DFT results

rev-vdW-DF2 run on Cl adatom on CH2CHCH2-precovered, Si-terminated NiSi2(111) (5.2 CH2CHCH2 per nm²), simulation cell of 1.15 nm² in the surface plane (remark: the surface itself rearranges; the layer has a lower arrangement that the search missed; the search may have missed a lower arrangement of the layer) finished: shortest bond from adsorbate Cl to surface Si = 2.17 Å